Formula, Symmetry, System, Functional, Remark, Result
monoclinic HfO2, -, "H_{i}–N_{i}, charge -1, spin 1/2, about C1 symmetry, nucleus: Hf with 7 O at 2.05 to 2.33 Å and 1 N at 2.28 Å, 2.28 Å from the atom with the most spin", PBEsol on HSE06 geometries, this charge is never the stable one, Voronoi spin population of the atom 0.013 electrons
4H-SiC, -, "C_{i}–H_{i}, 4H polytype, charge 0, spin 1/2, about Cs symmetry, nucleus: Si with 4 C at 1.81 to 1.89 Å, 2.59 Å from the atom with the most spin, mean of 2 alike", PBEsol on HSE06 geometries, -, Voronoi spin population of the atom 0.033 electrons
Si, -, "Sn_{Si}–Vac_{Si}, charge -1, spin 1/2, about C2h symmetry, nucleus: Si with 3 Si at 2.34 to 2.40 Å and 1 Sn at 2.81 Å, 3.8 Å from the atom with the most spin, mean of 2 alike", DFT-HSE06, sensitive to the k-mesh, Voronoi spin population of the atom -0.044 electrons; s-orbital spin population in the atom's PAW sphere -0.007 electrons; spin-up minus spin-down p occupation in the atom's PAW sphere -0.015 electrons; atomic d spin population ρ_d (PAW sphere) 0.001 electrons
α-quartz SiO2, P3221, "Sn on Si's site next to a vacancy of O, charge +1, spin 1/2, about C1 symmetry, nucleus: Sn with 3 O at 1.93 to 1.95 Å, part of the defect and with the most spin", r²SCAN on HSE06 geometries, this charge is never the stable one, Voronoi spin population of the atom 0.611 electrons
beta-Si3N4, -, "C_{N}–P_{Si}, charge -1, spin 1/2, on the N site with 3 Si at a mean 1.74 Å, about Cs symmetry, nucleus: Si with 4 N at 1.74 to 1.77 Å, 3.02 Å from the atom with the most spin", DFT-HSE06, this charge is never the stable one, Voronoi spin population of the atom 0.008 electrons; s-orbital spin population in the atom's PAW sphere 0.003 electrons; spin-up minus spin-down p occupation in the atom's PAW sphere 0.003 electrons
GaP, -, "Vac_{Ga} center, charge 0, spin 3/2, about Td symmetry, nucleus: P with 4 Ga at 2.36 to 2.38 Å, 3.9 Å from the atom with the most spin, mean of 12 alike", r²SCAN on HSE06 geometries, -, Voronoi spin population of the atom 0.042 electrons
hexagonal La2O3, P-3m1, "vacancy of O next to a vacancy of O, charge +1, spin 1/2, on the O site with 6 La at a mean 2.73 Å and the O site with 4 La at a mean 2.39 Å, about Cs symmetry, nucleus: La with 6 O at 2.35 to 2.71 Å, with the most spin", r²SCAN on HSE06 geometries, -, Voronoi spin population of the atom 0.166 electrons
HfSiO4, I41/amd, "Vac_{Hf} center, charge +1, spin 1/2, about C1 symmetry, nucleus: Hf with 8 O at 2.05 to 2.38 Å, 2.34 Å from the atom with the most spin", PBEsol on HSE06 geometries, the state is in doubt, Voronoi spin population of the atom -0.009 electrons